Computed values

With DFT-PBE, we obtain for GaBAsSb [R3m] a K_0 of 74 GPa.